DFT results

formula  space group  theory  computed band gap [eV]  expt.
perovskite LaRhO3  -  DFT-HSE06  2.16  band gap = 1.6 eV
WO3  Imm2, no. 44  DFT-r2SCAN  2.18  WO3 (P21/c): band gap = 2.8 eV (approximate)